Calculated properties

Pt2Cu2RuTa in Imm2 by DFT-PBEsol (remark: doubtful: the cell and its end members may not have kept one structure) -> excess enthalpy over a mechanical mixture of F-43m TaRuCu4 and F-43m TaRuPt4 -95.43 meV/atom